First-principles data

We ran HSE12 on Sn₃Cd₂ZnV (space group #12) (remark: not the ground state) and found that its calculated band gap is 0.00 eV.
When SiMnSe₄ (space group #12) (-1% (100) biaxial strain) is calculated with HSE12s, the calculated band gap is 0.00 eV.
When Ni₄Sr₂GeP₃ (space group #38) is calculated with DFT (r2SCAN), the calculated band gap is 0.00 eV.
When Ti10ON (space group P-1) (-1% uniaxial strain along [001]) is calculated with hybrid DFT (HSE06), the calculated band gap is 0.00 eV.
We ran hybrid DFT (HSE06) on UNi2P2 (space group I4/mmm) and found that its calculated band gap is 0.00 eV.
When ordered NaGaS₁.₅Se₀.₅ (space group #160) is calculated with rev-vdW-DF2, the calculated band gap is 0.00 eV.
When Co₂PtCuO₄ (space group #13) (at 4 GPa) is calculated with DFT (r2SCAN), the calculated band gap is 0.00 eV.
We ran DFT (LDA) on C30H18 (space group P21/c) (at 2 GPa) and found that its calculated band gap is 2.28 eV.
When AlIn₆N₃As₄ (space group #160) is calculated with vdW-DF, the calculated band gap is 0.00 eV.
When ScAuO₂ (space group #166) is calculated with hybrid DFT (HSE06), the calculated band gap is 2.95 eV.
When NiCrF₆ (space group #148) (-3% (0001) biaxial strain) is calculated with r2SCAN0, the calculated band gap is 3.68 eV.
We ran DFT (PBEsol) on Ta₆Nb₂HfC₆ (space group #71) and found that its calculated band gap is 0.00 eV.